| Compound | Space group | Functional | Relative energy of the PbFCl-type form by the RPA [meV per atom] | Absolute RPA energy difference from the PbFCl-type form [meV per atom] |
|---|---|---|---|---|
| SnPdZr | F-43m | the RPA on a second structure type (on r²SCAN's orbitals) | 141 | 141 |
| CoScTe | F-43m | the RPA on a second structure type (on r²SCAN's orbitals) | 233 | 233 |
| half-Heusler ZrCoSb | F-43m | the RPA on a second structure type (on r²SCAN's orbitals) | 271 | 271 |
| half-Heusler RhTiSb | - | the RPA on a second structure type (on r²SCAN's orbitals) | 196 | 196 |